Simulation summary

1. SrCaRu (C2/m): r2SCAN+rVV10 atomic volume 33.6 Å³ per atom
2. monoclinic Mo3W8Ta(001) surface (C2/m), W2Mo termination above TaW2: DFT-r2SCAN work function Φ 4.72 eV
3. monoclinic RhZnF5(11-1) surface (C2/c), half a plane of Rh termination above F: DFT-r2SCAN surface energy per unit area 0.69 J/m²
4. frohbergite (iron ditelluride), Sb_Te: DFT-HSE06 (0/-) defect level above the top of the valence band 0.00 eV, (0/-) defect level below the bottom of the conduction band 1.09 eV
5. monoclinic BiZnSr2P (P21/m), self-trapped hole (STH): r2SCAN+rVV10 (remark: no self-trapped carrier was found) trapping energy E_trap 0.00 eV
6. tetragonal InCu2BSe4(101) surface (I-4), Cu termination above Se, from the bulk band edges: DFT-r2SCAN E_vac − E_VBM 5.13 eV
7. monoclinic AlCa3N3 (P21/c), Al_N, 4e site, x = 0.34, y = 0.07, z = 0.68, in the growth limit that most favours the defect: r2SCAN with HSE06 band edges formation energy ΔEf with the Fermi level at the center of the bandgap 5.79 eV
8. YOF (P21/c), neutral F vacancy, F-rich: DFT-r2SCAN formation energy 6.86 eV
9. tetragonal lithium metaborate, V_Li: DFT-HSE06 (0/-) defect level above the top of the valence band 0.98 eV, (0/-) defect level below the bottom of the conduction band 8.23 eV
10. c-boron nitride, (S_N + C_N) complex: DFT-HSE06 E_bind for C_N (q = 0) + S_N (q = +1) → (C_N-S_N) (q = +1) (positive = bound) 0.49 eV, E_bind for C_N (q = -1) + S_N (q = +1) → (C_N-S_N) (q = 0) (positive = bound) 0.92 eV
11. Ca2RuO4 (P21/c), dilute Co solute: DFT-r2SCAN (remark: it replaces Ru) enthalpy of dissolution per solute atom at saturation -0.03 eV, volume change of the host lattice -6.9 Å³ per solute atom, solute magnetic moment 0.1 Bohr magnetons
12. tetragonal GeSi3(001) surface (P-4m2), Si termination above Si and Si, from the bulk band edges: DFT-HSE06 E_vac − E_VBM 5.20 eV